Computed values

tetragonal Mn₂(CN₂)N (P-4m2, no. 115) by r2SCAN+rVV10 (remark: not an altermagnet) => spin polarisation of a current along its best direction 0.00 %
cubic LiTi₃CN₃ (Pm-3m, no. 221) by r2SCAN meta-GGA => bulk modulus 258 GPa
rhombohedral ZrB₃ (R-3m, no. 166) by r2SCAN meta-GGA => volume 9.3 Å³ per atom
half-Heusler ScPdBi by r2SCAN meta-GGA => bulk modulus 97 GPa
tetragonal Mn₇OsIr₂Ga₂ (I-4m2, no. 119) by r2SCAN meta-GGA => largest atomic moment 3.75 μB, magnetisation 0.25 T, size of the spin polarisation at Fermi level 22 %, lead of parallel spins over the best other order -232 meV per magnetic atom
triclinic VBSeS₃ (P-1, no. 2) by r2SCAN+rVV10 => net magnetic moment 0.00 μB per atom
tetragonal Y₃Fe₄Rh₂Si₆ (I4/mmm, no. 139) by r2SCAN meta-GGA => formation energy -0.77 eV per atom
rhombohedral Cs₈AuTl₃In₅Ga₃ (R3c, no. 161) by DD-r2SCANH with spin-orbit coupling => excess of the least direct gap over the band gap by DD-r2SCANH 0.04 eV
TaPdGa (F-43m) by r2SCAN meta-GGA => net magnetic moment 0.00 μB per atom
monoclinic Al₃O₅ (C2/m, no. 12) by r2SCAN meta-GGA => calculated band gap 3.14 eV
Tl5Te2I (I4/mcm) by r2SCAN+rVV10 => formation energy -0.46 eV per atom [experiment: formation enthalpy -301.1 kJ/mol (298 K, EMF)]
Hf3P4 (P4/nmm) by r2SCAN+rVV10 => volume 17.7 Å³ per atom
tetragonal NiPdGe(111) surface (P4/nmm, no. 129) by PET-MAD, on structures that it relaxed and DFT didn't (remark: on (111), next to Ni) => barrier to splitting adsorbed H2 by a learned potential, which relaxed the structures 0.04 eV, transition-state energy for splitting H2 by a learned potential, which relaxed the structures -0.46 eV, energy of H2's fragments side by side by a learned potential, which relaxed the structures -0.80 eV
hexagonal NbFe₂ (P6₃/mmc, no. 194) by r2SCAN+rVV10 => volume 13.5 Å³ per atom
orthorhombic CoWO₃(SeO₄) (Pbcm, no. 57) by r2SCAN+U+rVV10 => largest atomic moment 2.58 μB, magnetisation 0.00 T, lead of parallel spins over the best other order -6 meV per magnetic atom
orthorhombic Cs₄Ag₂TaVS₈ (F222, no. 22) by HSE06 hybrid DFT => net magnetic moment 0.00 μB per atom
hexagonal GdFe₃Be₂ (P6/mmm, no. 191) by r2SCAN meta-GGA => density 7.12 g/cm³, energy above competing phases 83 meV/atom, cohesive energy 4.30 eV/atom, states at Fermi level 0.65 per eV per atom
orthorhombic CoIr₂S₅ (Pmn2₁, no. 31) by r2SCAN+rVV10 => calculated band gap 0.00 eV
monoclinic AlSi₃N₅ (P2₁/m, no. 11) by r2SCAN meta-GGA => volume 10.7 Å³ per atom
trigonal Sc₃N (P-3m1, no. 164) by r2SCAN meta-GGA => shear modulus 51 GPa, Young's modulus 127 GPa
tetragonal Th₂N₂Te (I4/mmm, no. 139) by r2SCAN+rVV10 => net magnetic moment 0.00 μB per atom
monoclinic RuCu (C2/m, no. 12) by r2SCAN meta-GGA => net magnetic moment 0.00 μB per atom
cubic Ge₂ClF₃(201) surface (P2₁3, no. 198) by r2SCAN meta-GGA (remark: perhaps lowered by a distortion) => surface energy 0.12 J/m²
Fe6Co2Rh3Ga (P2/m) by r2SCAN meta-GGA => volume 12.6 Å³ per atom